First-principles data

crystal & symmetry & method & electrons per atom (filled shells, As 4p) & band centre from the valence band top (filled shells, As 4p) [eV] & electrons per atom (filled shells, O 2p) & band centre from the valence band top (filled shells, O 2p) [eV] \\
\hline
Al$_{2}$(AsO$_{4}$)(OH)$_{3}$ & C2/m & r²SCAN & 1.2 & -4.68 & 5.1 & -2.53 \\